Simulation summary

When monoclinic RbTlIn2Cl4 (space group P2/m) is calculated with HSE, the calculated widest band gap in the vicinity of the Fermi level is 3.050 eV and the calculated energy of the lowest unoccupied state relative to the highest occupied state is 3.050 eV.